Calculated properties

When monoclinic Tl2ReCl2F4 [C2/m] is calculated with r2SCAN+rVV10 shifted to the HSE06 gap, the refractive index at long wavelengths is 1.91, the electronic permittivity is 3.64, the refractive index at 589 nm is 1.95, the birefringence at long wavelengths is 0.145, the birefringence at 589 nm is 0.161 and the Abbe number is 30.